Simulation summary

crystal & symmetry & system & functional & remark & result \\
\hline
Ru$_{3}$Ti$_{2}$Zr & P4/mmm, #123 & - & hybrid DFT (HSE06) & without LO-TO splitting & ω$_{max}$(Γ) 377 1/cm \\
A15 vanadium-gallium & - & +1.5% biaxial strain in the (001) plane & DFT (r2SCAN) & - & volume 13.6 Å3/atom \\
AlInSe$_{2}$ & Cc, #9 & - & DFT (LDA) & doubtful: it relaxed to a cell whose proportions differ from the given one's by over 8% & volume 25.2 Å3/atom \\
AlTi$_{2}$N & R$\bar{3}$m, #166 & - & BEEF-vdW & - & electronic DOS in a window of about ±0.2 eV centered on the Fermi energy 0.466 states/eV per atom; Fermi-surface average of v$_{F}$ 3.204 10⁵ m/s; directionally averaged bare plasma frequency 3.528 eV; bare in-plane plasma frequency ω$_{p}$,ab 3.513 eV; c-axis Drude plasma frequency 3.557 eV; orientation-averaged ρλ product 15.78 10⁻¹⁶ Ω m² \\
inverse spinel triiron tetraoxide & - & - & DFT (PBEsol) & doubtful & frequency of the lowest Γ-point optical mode (negative values denote imaginary frequencies) 175.4 1/cm \\
Al4PAsSb2 & R3m & - & DFT (PBEsol) & - & frequency of the lowest Γ-point optical mode (negative values denote imaginary frequencies) 41.66 1/cm \\
MoGeO2 & C2/m & -1% biaxial strain in the (010) plane & DFT (PBEsol) & - & Fermi-surface average of v$_{F}$ 6.207 10⁵ m/s; avg. in-plane stress (+ = tension) -2.944 GPa \\
Ir5Ni & P4/mmm & - & hybrid DFT (HSE06) & - & volume 13.4 Å3/atom \\
ZnMgSr$_{2}$ & P4/mmm, #123 & +2.25% shear strain between [100] and [001] & DFT (PBEsol) & - & frequency of the lowest Γ-point optical mode (negative values denote imaginary frequencies) 79.49 1/cm \\
SnCsSbBr$_{6}$ & P312, #149 & - & DFT (PBEsol) & - & bulk modulus 10 GPa \\
Mo6IrPt & Pm-3 & - & DFT (r2SCAN) & - & electronic DOS in a window of about ±0.4 eV centered on the Fermi energy 1.066 states/eV per atom; Voigt–Reuss–Hill shear modulus 95.76 GPa; Young's modulus E in the Hill approximation 258.9 GPa; highest phonon frequency at q = 0 for the cell used in the calculation 254.7 1/cm; ΔE$_{mix}$ vs. Pm$\bar{3}$n Mo$_{3}$Ir and Pm$\bar{3}$n Mo$_{3}$Pt 9.598 meV per atom; Hill-averaged Poisson ratio 0.352 \\
AlIr$_{2}$ZrY & F222, #22 & - & DFT (r2SCAN) & - & electronic DOS in a window of about ±0.4 eV centered on the Fermi energy 0.671 states/eV per atom \\